DFT results

Within hybrid DFT (HSE06), the monoclinic V₂O₃ (100) surface (space group C2/c, No. 15) (O-terminated, with V beneath, from the bulk band edges) is found to have an ionisation energy of 4.99 eV.